First-principles data

amorphous SiO2 of low density, one Kr atom, at one cell's bottleneck, in a ring of 9 Si and 9 O atoms, centred 2.76 Å from the nearest atom of the undisturbed glass, closest contact Kr to O 2.98 Å by r²SCAN+rVV10 (remark: the glass is a bond-switching model) => site-to-site jump distance across the barrier 4.9 Å, maximum net host-atom displacement Δr_max for the jump 0.1 Å, saddle-point energy of that single hop relative to its higher-energy endpoint (lower-precision settings) 0.20 eV, single-hop migration barrier from the deeper site (coarser settings) 0.32 eV